Crystal  Case  Theory  Remark  Stable charge state (EF at VBM of monoclinic HfO₂) [e]  Most stable charge state with the Fermi level at the conduction-band minimum of monoclinic HfO₂ [e]
oxygen at an interstitial site near the junction of monoclinic-phase HfO₂(001) and amorphous SiO₂  5.1 Å into the monoclinic HfO2 from interface 2, bonded to 3 Hf + 1 O at charge +2, bonded to 3 Hf at charge -2  TASK  one site in one model; shallow levels aren't counted; the defect moves or rebonds away from this site  2  -2